Ta$_{3}$TeS (Cmcm, #63)
functional: HSE06+D3(BJ)
remark: doubtful: the reference from which the result counts may be unsound
energy of mixing from Ta3Te2 and Ta3S2 in the I4/mmm structure: 31.88 meV/atom

Cd3HgS3Se (R3m)
functional: PET-OMat-S (machine-learned potential)
volume: 27 Å³/atom

Ca$_{3}$Ag$_{2}$Al (P4/mmm, #123)
functional: r2SCAN meta-GGA
density: 3.977 g/cm³
mean distance to the nearest neighbour: 3.188 Å
lattice constant a: 3.630 Å
lattice constant c: 11.50 Å
mean distance from the Al site to its 8 nearest neighbours: 3.239 Å

NSe$_{2}$O (P-1, #2), at 1 GPa
functional: rVV10
calculated band gap: 0.5 eV

AgRu$_{2}$ (P6$_{3}$/mmc, #194)
functional: GGA-PBEsol
volume: 15 Å³/atom

MgHgSe2 (I-42d)
functional: r2SCAN meta-GGA
volume: 28 Å³/atom

In$_{4}$BPSb$_{4}$ (R3m, #160)
functional: GGA-PBEsol
remark: without LO-TO splitting
highest zone-center phonon: 512 cm-1

Ni$_{2}$GeO$_{4}$ (Fd-3m, #227), at 8 GPa
functional: PBEsol+DMFT
largest lasting moment of a d shell in the paramagnet: 1.865 μB
largest instantaneous moment of a d shell: 1.901 μB

AlNbO$_{4}$ (I-4m2, #119), +2% equibiaxial strain in (001), other strain components zero
functional: M08-HX
calculated band gap: 6.2 eV

B$_{2}$AsN (P-4m2, #115), biaxial ε$_{∥}$ = +0.5%, (001) plane
functional: DFT-LDA
energy relative to the unstrained cell: 0.607 meV/atom
mean in-plane stress, positive in tension: 2.312 GPa

LaFeGe$_{3}$ (I4mm, #107)
functional: PBEsol+DMFT
largest lasting moment of a d shell in the paramagnet: 0.277 μB
largest instantaneous moment of a d shell: 1.726 μB
mass enhancement of the quasiparticles: 1.280

NiIn2 (I4/mcm)
functional: LDA (VWN)
remark: doubtful
density of states within about 0.2 eV of the Fermi level: 0.435 states/eV per atom